Calculated properties

[r2SCAN] La7Rh4Pd (space group Cm): product of resistivity and electron mean free path along the least favourable axis = 27.6 ×10⁻¹⁶ Ω m²
[r2SCAN] Ga5Pd5La2 (space group Pmmm): imaginary part of the interband dielectric function at 0.5 eV = 106, imaginary part of the interband dielectric function at 0.75 eV = 60, imaginary part of the interband dielectric function at 1 eV = 26, imaginary part of the interband dielectric function at 1.25 eV = 17, imaginary part of the interband dielectric function at 1.5 eV = 14, imaginary part of the interband dielectric function at 2 eV = 12